ordered Mg0.5Zn0.5Pd (Pm-3m) / DFT (LDA) (remark: doubtful: it includes the strain energy of another functional's geometry) / formation energy per atom -0.65 eV atom⁻¹
Rb2Sn2SbBi (P3m1) / PBEsol+D3(BJ) / formation energy per atom -0.31 eV atom⁻¹
Ag3In4 (C2/m) / SevenNet-0 (machine-learned potential) / formation energy per atom -0.02 eV atom⁻¹
Mn4CoNi3 (Fmm2) / SevenNet-l3i5 (machine-learned potential) / formation energy per atom -0.06 eV atom⁻¹